crystal & symmetry & case & theory & remark & ⟨σ$_{∥}$⟩ (tension positive) [GPa] \\
\hline
CuZn2ScSe4 & I-42m & -3% biaxial strain in the (001) plane, other dimensions held & PBE & doubtful & -4.166 \\
Ge$_{3}$N$_{8}$Si$_{2}$Zr & No. 5 & +3% biaxial strain in the (001) plane, other dimensions held & PBEsol & - & 11.28 \\
α-Ge$_{3}$N$_{4}$ & - & -1.6% biaxial strain in the (0001) plane & PBE & - & -5.524 \\
Al$_{2}$CuRh & No. 99 & +2% biaxial strain in the (001) plane & PBE & doubtful & 4.062 \\